Formula	Symmetry	Case	Theory	Remark	Result
monoclinic Mo₂ReSSe₅	Cm, no. 8	-0.8% (001) biaxial strain	rVV10	-	density of states within about 0.2 eV of the Fermi energy 0.492 states/eV per atom; E_strain 0.977 meV per atom; half-trace of the in-plane stress tensor (compression negative) -1.118 GPa
trigonal HfMoSi₂C₄	P3m1, no. 156	-2% (0001) biaxial strain	HSE06	doubtful: the average over energy may be far from the value at the Fermi level itself, and can even change the other way	density of states within about 0.2 eV of the Fermi energy 0.359 states/eV per atom